First-principles data

We ran r²SCAN on rhombohedral Ba-Sr-Ca compound BaSr6Ca8 in No. 148 and found that its mean Bader charge (Ba) is 0.44 e.

We ran r²SCAN on rhombohedral F12IRb6 in No. 148 and found that its mean Bader charge (Rb) is 0.91 e, its mean Bader charge (I) is 3.10 e and its mean Bader charge (F) is -0.71 e.

We ran r²SCAN on orthorhombic Zr2Ir3Si4 (zirconium iridium silicide) in No. 64 and found that its mean Bader charge (Zr) is 1.61 e, its mean Bader charge (Ir) is -1.87 e and its mean Bader charge (Si) is 0.60 e.

When rhombohedral Tl2U3HfO12 (thallium uranium hafnium oxide) in No. 166 is calculated with r²SCAN, the mean Bader charge (Tl) is 0.84 e, the mean Bader charge (U) is 3.04 e, the mean Bader charge (Hf) is 2.77 e and the mean Bader charge (O) is -1.13 e.

We ran r²SCAN on monoclinic GdOSe2V in No. 12 and found that its mean Bader charge (Gd) is 2.02 e, its mean Bader charge (V) is 1.49 e, its mean Bader charge (O) is -1.35 e and its mean Bader charge (Se) is -1.09 e.

When TaSe2 in R-3m is calculated with r2SCAN+rVV10, the mean Bader charge (Ta) is 1.71 e and the mean Bader charge (Se) is -0.86 e.

We ran r2SCAN+U on rhombohedral Ag2UBr6 (silver uranium bromide) in No. 148 and found that its mean Bader charge (Ag) is 0.55 e, its mean Bader charge (U) is 2.24 e and its mean Bader charge (Br) is -0.55 e.

When tetragonal Sc-Ti-Ag-Al compound ScTiAg4Al2 in No. 123 is calculated with r²SCAN, the mean Bader charge (Sc) is 1.55 e, the mean Bader charge (Ti) is 1.38 e, the mean Bader charge (Ag) is -1.14 e and the mean Bader charge (Al) is 0.82 e.

We ran r²SCAN on rhombohedral La-Co-Rh-Pd compound La6CoRh2Pd in No. 146 and found that its mean Bader charge (La) is 1.07 e, its mean Bader charge (Co) is -1.50 e, its mean Bader charge (Rh) is -1.72 e and its mean Bader charge (Pd) is -1.49 e.

We ran r2SCAN+rVV10 on Rb2Pt3USe6 in Fmmm and found that its mean Bader charge (Rb) is 0.83 e, its mean Bader charge (Pt) is -0.08 e, its mean Bader charge (U) is 1.96 e and its mean Bader charge (Se) is -0.56 e.

When hexagonal Y-Ni-Al-Sn compound Y3NiAl3Sn2 in No. 189 is calculated with r²SCAN, the mean Bader charge (Y) is 1.56 e, the mean Bader charge (Ni) is -1.94 e, the mean Bader charge (Al) is 0.38 e and the mean Bader charge (Sn) is -1.93 e.

When tetragonal AsLaPdRhSb in No. 129 is calculated with r²SCAN, the mean Bader charge (La) is 1.62 e, the mean Bader charge (Rh) is -0.86 e, the mean Bader charge (Pd) is -0.41 e, the mean Bader charge (Sb) is 0.15 e and the mean Bader charge (As) is -0.51 e.

We ran r²SCAN on K2Zr6O13 in C2/m and found that its mean Bader charge (K) is 0.88 e, its mean Bader charge (Zr) is 2.64 e and its mean Bader charge (O) is -1.35 e.

We ran r²SCAN on orthorhombic V-Ni-Ru compound V2Ni3Ru in No. 65 and found that its mean Bader charge (V) is 1.01 e, its mean Bader charge (Ni) is -0.48 e and its mean Bader charge (Ru) is -0.60 e.

We ran r²SCAN on orthorhombic Ca2Si and found that its mean Bader charge (Ca) is 1.31 e and its mean Bader charge (Si) is -2.63 e.

We ran r²SCAN on orthorhombic ScTa2S4 (scandium tantalum sulfide) in No. 44 and found that its mean Bader charge (Sc) is 1.56 e, its mean Bader charge (Ta) is 1.58 e and its mean Bader charge (S) is -1.18 e.

When hexagonal Ir-Sn compound Ir2Sn3 in No. 194 is calculated with r²SCAN, the mean Bader charge (Ir) is -1.15 e and the mean Bader charge (Sn) is 0.77 e.

When tetragonal Sr4LaSe5 (strontium lanthanum selenide) in No. 139 is calculated with r2SCAN+rVV10, the mean Bader charge (Sr) is 1.48 e, the mean Bader charge (La) is 1.63 e and the mean Bader charge (Se) is -1.51 e.

We ran r2SCAN+rVV10 on hexagonal BCl3 in No. 176 and found that its mean Bader charge (B) is 2.12 e and its mean Bader charge (Cl) is -0.71 e.

When hexagonal Si2W is calculated with r²SCAN, the mean Bader charge (W) is 0.13 e and the mean Bader charge (Si) is -0.06 e.

When rhombohedral Ag-Zn compound Ag4Zn in No. 166 is calculated with r²SCAN, the mean Bader charge (Ag) is -0.05 e and the mean Bader charge (Zn) is 0.22 e.

When WPt in Amm2 is calculated with r²SCAN, the mean Bader charge (W) is 0.79 e and the mean Bader charge (Pt) is -0.79 e.

We ran r2SCAN+rVV10 on monoclinic Cs2Cu2US4 (cesium copper uranium sulfide) in No. 12 and found that its mean Bader charge (Cs) is 0.78 e, its mean Bader charge (Cu) is 0.48 e, its mean Bader charge (U) is 2.04 e and its mean Bader charge (S) is -1.14 e.

When trigonal Sr-Zn-Bi compound SrZn2Bi2 in No. 164 is calculated with r2SCAN+rVV10, the mean Bader charge (Sr) is 1.39 e, the mean Bader charge (Zn) is 0.32 e and the mean Bader charge (Bi) is -1.01 e.

We ran r²SCAN on barium fluorapatite (Ba5FO12P3) and found that its mean Bader charge (Ba) is 1.67 e, its mean Bader charge (P) is 3.85 e, its mean Bader charge (O) is -1.59 e and its mean Bader charge (F) is -0.85 e.

When monoclinic C2H8AuClN4S2 in No. 15 is calculated with r2SCAN+rVV10, the mean Bader charge (Au) is 0.11 e, the mean Bader charge (C) is 1.07 e, the mean Bader charge (N) is -1.30 e, the mean Bader charge (H) is 0.48 e, the mean Bader charge (S) is -0.03 e and the mean Bader charge (Cl) is -0.79 e.

When orthorhombic Er-Pt compound ErPt in No. 62 is calculated with r²SCAN, the mean Bader charge (Er) is 1.65 e and the mean Bader charge (Pt) is -1.65 e.

When HoP5 in P21/m is calculated with r²SCAN, the mean Bader charge (Ho) is 1.82 e and the mean Bader charge (P) is -0.36 e.

When monoclinic Ag5S6Te in No. 12 is calculated with r²SCAN, the mean Bader charge (Ag) is 0.54 e, the mean Bader charge (Te) is 1.23 e and the mean Bader charge (S) is -0.65 e.

We ran r2SCAN+rVV10 on tetragonal Cl2Fr2I2Pb in No. 139 and found that its mean Bader charge (Fr) is 0.85 e, its mean Bader charge (Pb) is 1.20 e, its mean Bader charge (I) is -0.71 e and its mean Bader charge (Cl) is -0.75 e.

When trigonal Cs3Mg2CdCl9 (cesium magnesium cadmium chloride) in No. 164 is calculated with r2SCAN+rVV10, the mean Bader charge (Cs) is 0.87 e, the mean Bader charge (Mg) is 1.75 e, the mean Bader charge (Cd) is 1.25 e and the mean Bader charge (Cl) is -0.82 e.

When orthorhombic RbBi3S5 (rubidium bismuth sulfide) in No. 62 is calculated with r2SCAN+rVV10, the mean Bader charge (Rb) is 0.83 e, the mean Bader charge (Bi) is 1.35 e and the mean Bader charge (S) is -0.98 e.